Calculated properties

PbNiSi$_{2}$O$_{6}$ [C2/c] by r²SCAN+U -> mean Bader charge (Pb) 1.48 e, mean Bader charge (Ni) 1.40 e, mean Bader charge (Si) 3.32 e, mean Bader charge (O) -1.59 e
YPd$_{5}$P [P4/mmm] by DFT (r2SCAN) -> mean Bader charge (Y) 1.75 e, mean Bader charge (Pd) -0.35 e, mean Bader charge (P) -0.01 e
Sr$_{2}$NiIr$_{2}$ [Immm] by DFT (r2SCAN) -> nearest neighbours (Ir–Ir) 2.47 Å, nearest neighbours (Ni–Ir) 2.58 Å, nearest neighbours (Sr–Ni) 3.11 Å
Ag$_{4}$PaF$_{10}$ [I4/m] by DFT (r2SCAN) -> nearest neighbours (Pa–F) 2.21 Å, nearest neighbours (Ag–F) 2.31 Å
YPd$_{6}$Zn$_{6}$ [Immm] by DFT (r2SCAN) -> formation energy -0.59 eV per atom
Ba$_{3}$GeO [Imma] by r²SCAN+rVV10 -> mean Bader basin volume (Ba) 28.8 Å³, mean Bader basin volume (Ge) 49.6 Å³, mean Bader basin volume (O) 16.0 Å³
Hf$_{2}$TiNiPd$_{3}$As$_{4}$ [Pm] by DFT (r2SCAN) -> plasma frequency 0.91 eV, rms Fermi velocity 2.61 ×10⁵ m/s, resistivity times mean free path 161 ×10⁻¹⁶ Ω m², lowest plasma frequency 0.69 eV, highest plasma frequency 1.11 eV, resistivity times mean free path along best axis 104 ×10⁻¹⁶ Ω m²
Mg$_{3}$ZrRh$_{4}$ [P4/mmm] by DFT (r2SCAN) -> field gradient Vzz (Zr) 0.42 ×10²¹ V/m², field gradient's asymmetry (Zr) 0.00, quadrupole coupling size (Zr) 1.77 MHz, highest NQR line (Zr) 0.532 MHz, field gradient Vzz (Rh) -3.71 ×10²¹ V/m², field gradient's asymmetry (Rh) 0.80
ZrRh$_{5}$As [P4/mmm] by DFT (r2SCAN) -> volume 15.3 Å³ per atom
KEuZnS$_{3}$ [Cmcm] by r²SCAN+rVV10 -> formation energy -1.55 eV per atom
Zr$_{5}$AlSn$_{2}$ [I4/mcm] by DFT (r2SCAN) -> plasma frequency 2.32 eV, rms Fermi velocity 2.36 ×10⁵ m/s, resistivity times mean free path 24.1 ×10⁻¹⁶ Ω m², lowest plasma frequency 1.87 eV, highest plasma frequency 3.02 eV, resistivity times mean free path along best axis 15.4 ×10⁻¹⁶ Ω m²
Y$_{2}$ScRuGa$_{3}$Ge$_{2}$ [Amm2] by DFT (r2SCAN) -> theoretical band gap 0.00 eV
low-temperature phase MnBi [P63/mmc] by DFT (r2SCAN) -> elastic constant (C11) 86.9 GPa, elastic constant (C12) 43.2 GPa, elastic constant (C13) 34.8 GPa, elastic constant (C33) 57.9 GPa, elastic constant (C44) 38.2 GPa
Sc4SeS2 [R-3m] by DFT (r2SCAN) -> bulk modulus 86 GPa
BaSr$_{3}$Pb$_{2}$ [Pmc2$_{1}$] by hybrid DFT (HSE06) -> theoretical band gap 0.39 eV
Y$_{5}$CS$_{4}$ [I4/mmm] by DFT (r2SCAN) -> mean interband ε2 from 800 to 2500 nm 12